Simulation summary

Br6CdNi2, freestanding sheet, uniaxial strain of +2% in the sheet plane, transverse to the shortest primitive vector by hybrid DFT (HSE06) → ionisation energy 7.4 eV